First-principles data

At the r2SCAN level, VNi [P2_1/m, monoclinic] (-0.8% [010] uniaxial strain) (remark: without LO-TO splitting) shows a maximum zone-center phonon frequency (no LO-TO splitting) of 311 cm⁻¹.
At the rVV10 level, sulfuryl chloride (SO2Cl2) [Fdd2, orthorhombic] (at 6 gigapascals) (remark: without LO-TO splitting) shows a maximum zone-center phonon frequency (no LO-TO splitting) of 1340 cm⁻¹.
According to PET-OMat-S (machine-learned potential), Y6SbAs3Se2 [C2, monoclinic] has a formation energy per atom of -1.61 eV per atom.
At the PBEsol level, Cu5Ga [Cmmm, orthorhombic] (remark: without LO-TO splitting) shows a maximum zone-center phonon frequency (no LO-TO splitting) of 240 cm⁻¹.
According to HISS+SOC, Ti3TaNb2W3Al3 [Imm2, orthorhombic] ((001) in-plane biaxial strain of +2%) has a V/N of 16.5 Å³ per atom.
At the PET-OMat-S (machine-learned potential) level, La2Cu [P-3m1, trigonal] shows an elastic tensor component C44 of 15.66 GPa, a νH of 0.389, a polycrystalline longitudinal sound velocity of 2.617 km s⁻¹, a transverse acoustic velocity vT in polycrystalline form of 1.115 km s⁻¹ and a Debye temperature (elastic) of 120.2 K.
According to LDA, Al3P2N [I-4m2] has a Debye temperature (elastic) of 614.6 K.
At the MGGAC level, RuNi [P4/nmm, tetragonal] shows an electronic density of states near the Fermi level (within about 0.2 eV) of 1.289 states/eV per atom and a mean Fermi speed of 3.633 10⁵ m/s.
According to HSE06, Sc3Ga [Pm-3m] has an elastic tensor component C44 of 41.26 GPa, a νH of 0.284, a polycrystalline longitudinal sound velocity of 5.304 km s⁻¹, a transverse acoustic velocity vT in polycrystalline form of 2.915 km s⁻¹ and a Debye temperature (elastic) of 348.3 K.
According to HSE06, ordered Sn0.25Si0.75 [Imm2, orthorhombic] (-1.6% [001] uniaxial strain) (remark: without LO-TO splitting) has a maximum zone-center phonon frequency (no LO-TO splitting) of 482 cm⁻¹.
At the PBEsol level, Be2Hg2ZnS5 [I-4m2, tetragonal] (-2.4% [110] uniaxial strain) (remark: doubtful) shows a relative permittivity εr (electronic contribution, averaged over directions) of 7.450 and a long-wavelength refractive index n∞ averaged over polarisation directions of 2.729.
According to LAK, PbCdSn2Se4 [P2/m, monoclinic] has a V/N of 28.8 Å³ per atom.